Calculated properties

r2SCAN+rVV10 predicts that Ba$_2$MgHfS$_5$ (Cmc2$_1$) has an electrons per atom (filled shells, Ba 5p) of 6.0, a band centre from the valence band top (filled shells, Ba 5p) of -11.71 eV, an electrons per atom (filled shells, Hf 5d) of 2.5, an electrons per atom (filled shells, S 3p) of 5.1 and a band centre from the valence band top (filled shells, S 3p) of -1.71 eV.

DFT-r2SCAN gives AgIn$_{12}$Ga$_6$ (R$\bar{3}$) an electrons per atom (filled shells, Ga 4s) of 1.2, a band centre from the Fermi level (filled shells, Ga 4s) of -5.73 eV, an electrons per atom (filled shells, Ga 4p) of 1.9 and a band centre from the Fermi level (filled shells, Ga 4p) of -3.55 eV.

DFT-r2SCAN gives Ba$_2$Sr$_4$Ca$_3$ (C2/m) an electrons per atom (filled shells, Ba 5p) of 6.0 and a band centre from the Fermi level (filled shells, Ba 5p) of -14.52 eV.

DFT-r2SCAN predicts that Y3Nb3Ru10B4 (Amm2) has an electrons per atom (filled shells, Y 4d) of 2.1, a band centre from the Fermi level (filled shells, Y 4d) of -2.44 eV, an electrons per atom (filled shells, Nb 4d) of 3.9, a band centre from the Fermi level (filled shells, Nb 4d) of -2.74 eV, an electrons per atom (filled shells, Ru 4d) of 7.3 and a band centre from the Fermi level (filled shells, Ru 4d) of -2.48 eV.

DFT-r2SCAN gives ScHfGa$_2$ (P4/mmm) an electrons per atom (filled shells, Sc 3d) of 1.9, a band centre from the Fermi level (filled shells, Sc 3d) of -1.76 eV, an electrons per atom (filled shells, Hf 5d) of 3.1, a band centre from the Fermi level (filled shells, Hf 5d) of -2.21 eV, an electrons per atom (filled shells, Ga 4s) of 1.1 and a band centre from the Fermi level (filled shells, Ga 4s) of -6.76 eV.

DFT-r2SCAN gives Li$_2$CaHgCl$_6$ (R3) an electrons per atom (filled shells, Hg 5d) of 10, a band centre from the valence band top (filled shells, Hg 5d) of -4.92 eV, an electrons per atom (filled shells, Cl 3p) of 5.7 and a band centre from the valence band top (filled shells, Cl 3p) of -1.33 eV.

DFT-r2SCAN predicts that Sc$_6$As$_2$TeSe$_3$ (C2/m) has an electrons per atom (filled shells, Sc 3d) of 1.9, a band centre from the Fermi level (filled shells, Sc 3d) of -3.17 eV, an electrons per atom (filled shells, As 4s) of 1.6, a band centre from the Fermi level (filled shells, As 4s) of -11.76 eV, an electrons per atom (filled shells, As 4p) of 4.1 and a band centre from the Fermi level (filled shells, As 4p) of -3.61 eV.

DFT-r2SCAN gives Gd$_6$C$_3$Cl$_5$ (C2/m) an electrons per atom (filled shells, Gd 5d) of 1.8, a band centre from the Fermi level (filled shells, Gd 5d) of -3.20 eV, an electrons per atom (filled shells, Gd 4f) of 7.1, a band centre from the Fermi level (filled shells, Gd 4f) of -5.09 eV, an electrons per atom (filled shells, C 2p) of 3.3 and a band centre from the Fermi level (filled shells, C 2p) of -1.77 eV.

r2SCAN+rVV10 predicts that PdPtBi$_4$ (P4/mmm) has an electrons per atom (filled shells, Pd 4d) of 9.3, a band centre from the Fermi level (filled shells, Pd 4d) of -3.24 eV, an electrons per atom (filled shells, Pt 5d) of 9.1, a band centre from the Fermi level (filled shells, Pt 5d) of -3.46 eV, an electrons per atom (filled shells, Bi 6s) of 1.9 and a band centre from the Fermi level (filled shells, Bi 6s) of -10.88 eV.

r2SCAN+rVV10 predicts that HgS$_2$O$_6$F$_2$ (P$\bar{3}$) has an electrons per atom (filled shells, F 2p) of 5.4 and a band centre from the valence band top (filled shells, F 2p) of -5.07 eV.

r2SCAN+rVV10 predicts that Ti$_2$Te$_3$ (P2$_1$/m) has an electrons per atom (filled shells, Ti 3d) of 2.9, a band centre from the Fermi level (filled shells, Ti 3d) of -2.01 eV, an electrons per atom (filled shells, Te 5s) of 1.8, a band centre from the Fermi level (filled shells, Te 5s) of -11.54 eV, an electrons per atom (filled shells, Te 5p) of 4.5 and a band centre from the Fermi level (filled shells, Te 5p) of -3.19 eV.

DFT-r2SCAN predicts that LaPd$_3$Ge (Cmcm) has an electrons per atom (filled shells, La 5d) of 1.9, a band centre from the Fermi level (filled shells, La 5d) of -2.78 eV, an electrons per atom (filled shells, La 4f) of 0.2, a band centre from the Fermi level (filled shells, La 4f) of -2.29 eV, an electrons per atom (filled shells, Pd 4d) of 9.3 and a band centre from the Fermi level (filled shells, Pd 4d) of -3.31 eV.

r2SCAN+rVV10 predicts that SrRhBi (P21/c) has an electrons per atom (filled shells, Rh 4d) of 8.7, a band centre from the Fermi level (filled shells, Rh 4d) of -2.06 eV, an electrons per atom (filled shells, Bi 6s) of 1.7, a band centre from the Fermi level (filled shells, Bi 6s) of -11.37 eV, an electrons per atom (filled shells, Bi 6p) of 3.8 and a band centre from the Fermi level (filled shells, Bi 6p) of -3.09 eV.

r2SCAN+U gives Ca2NiCoSi4O12 (C2) an electrons per atom (filled shells, Ni 3d) of 8.2, a band centre from the valence band top (filled shells, Ni 3d) of -2.63 eV, an electrons per atom (filled shells, Co 3d) of 7.2, a band centre from the valence band top (filled shells, Co 3d) of -2.14 eV, an electrons per atom (filled shells, Si 3p) of 0.9 and a band centre from the valence band top (filled shells, Si 3p) of -5.52 eV.

DFT-r2SCAN gives CrMnP (Pnma) an electrons per atom (filled shells, Cr 3d) of 5.2, a band centre from the Fermi level (filled shells, Cr 3d) of -2.35 eV, an electrons per atom (filled shells, Mn 3d) of 6.0, a band centre from the Fermi level (filled shells, Mn 3d) of -2.33 eV, an electrons per atom (filled shells, P 3p) of 3.8 and a band centre from the Fermi level (filled shells, P 3p) of -5.34 eV.

r2SCAN+U+rVV10 gives Cs4FeO3 (P-1) an electrons per atom (filled shells, Cs 5p) of 5.9, a band centre from the valence band top (filled shells, Cs 5p) of -9.02 eV, an electrons per atom (filled shells, Fe 3d) of 6.1, a band centre from the valence band top (filled shells, Fe 3d) of -3.21 eV, an electrons per atom (filled shells, O 2p) of 5.3 and a band centre from the valence band top (filled shells, O 2p) of -1.82 eV.